Simulation summary

r2SCAN+rVV10 predicts that the reaction Al-O + HBr → Al-Br + H-O of one molecule with one Al-O bond in Al$_{3}$O$_{3}$N (amorphous) (at one 1.74 Å bond picked for a low transition state, with the attacked Al bonded to 2 O and 2 N, and the leaving O to 3 Al at angles of 90° and 124° to the bond, in the product) (remark: a learned potential made the glass; other bonds change too; the molecule falls apart with no barrier; the attacked bond doesn't fully break) has a d(Al–O) between the attacked and leaving atoms of 1.85 Å, a distance from the molecule-derived Br to the attacked Al site of 2.93 Å, a separation between the incoming molecule's Br and the transferred H of 2.79 Å and a separation between the departing oxygen and the hydrogen being transferred of 0.98 Å.